Simulation summary

We ran DFT-HSE06 on akimotoite (MgSiO3) [R-3] (-2% biaxial strain in the (0001) plane) and found that its calculated lowest direct band-gap energy E_dir is 8.088 eV. Experimentally, unstrained MgSiO3 (enstatite, Pbca) has a band gap of 8.8 eV (300 K, normal-incidence specular reflectance). We ran DFT-PBEsol on W5MoN6 [Imm2] and found that its V/N is 10.1 Å³/atom. When ordered Mg0.5Zn0.5O [C2/m, monoclinic] is calculated with r2SCAN+D3(BJ)-ATM, the calculated VBM–CBM gap is 3.01 eV. As measured, Mg0.5Zn0.5O (alloy) has a band gap of 4.5 eV (film, metastable solid solution). When Ru4Ir [I4/mmm, tetragonal] is calculated with DFT-PBE, the ρ is 14.20 g/cm3, the ⟨d_NN⟩ is 2.681 angstrom, the lattice parameter a is 2.699 angstrom, the unit cell dimension c is 19.14 angstrom and the mean Ir-site bond distance (CN = 12) is 2.715 angstrom. We ran DFT (LDA) on V3NbC3Si [Immm] and found that its V/N is 10.6 Å³/atom. When Fe2CoMn [P2/m, monoclinic] is calculated with DFT (LDA), the N(E) within ~0.2 eV of E_F is 1.558 states/eV per atom, the average v_F is 2.097 10⁵ m/s, the spin polarization near the Fermi level is 5.39 % and the maximum site-projected spin moment is 2.029 μ_B. We ran DFT-PBEsol on InGaAl2O6 [Cm, monoclinic] ((010)-plane biaxial strain: -1.5%) and found that its distance from gallium to the furthest atom in its first coordination sphere is 1.856 angstrom and its out-of-plane strain normal to (010) is 0.949 %. When AgHgIn6 [P-6m2, hexagonal] ((0001)-plane biaxial strain: -0.5%) is calculated with DFT-PBE, the calculated VBM–CBM gap is 0.00 eV.